Calculated properties

Q: What does DFT-r2SCAN give for Rh₄ZnAl₃ in I4/mmm?
A: The optical reflectivity R at 450 nm is 48 %, the optical reflectivity R at 550 nm is 49 %, the optical reflectivity R at 633 nm is 51 % and the optical reflectivity R at 650 nm is 52 %.

Task: estimate the DFT-r2SCAN result for LiAg2Al in Fm-3m.
Answer: optical reflectivity R at 450 nm 30 %, optical reflectivity R at 550 nm 77 %, optical reflectivity R at 633 nm 92 % and optical reflectivity R at 650 nm 93 %

Task: estimate the DFT-r2SCAN result for La₆CoIrPt₂ in R3.
Answer: optical reflectivity R at 450 nm 41 %, optical reflectivity R at 550 nm 53 %, optical reflectivity R at 633 nm 55 % and optical reflectivity R at 650 nm 55 %

Task: estimate the DFT-r2SCAN result for Zr₂AgGa₂ in P4/mbm.
Answer: optical reflectivity R at 450 nm 50 %, optical reflectivity R at 550 nm 49 %, optical reflectivity R at 633 nm 51 % and optical reflectivity R at 650 nm 52 %